DFT results

DD-PBE0 on HSE06 geometries gives Mn on Ga's site next to Sc on Ga's site in wurtzite GaN (space group P63mc) (charge -1, spin 5/2, about Cs symmetry, nucleus: Ga with 4 N at 1.90 to 1.97 Å, 3.18 Å from the atom with the most spin, mean of 2 alike) (remark: the isotropic part lacks core polarization) a Fermi contact term for ⁶⁹Ga of 8.04 MHz and an anisotropic part (A∥ − a_iso)/2 of the ⁶⁹Ga hyperfine interaction of 0.61 MHz.